Calculated properties

crystal, symmetry, system, functional, electron affinity χ [eV]
(011̄)-oriented alpha-yttrium disilicate surface, -, "outermost layer 3 O, subsurface O, from the bulk band edges", DFT-r2SCAN, 2.19
(001)-oriented intermetallic Hf₂Pd₂InBi surface, I4̄2d, "outermost layer Hf₂InBi, subsurface 2 Pd, from the bulk band edges", DFT-HSE06, 3.81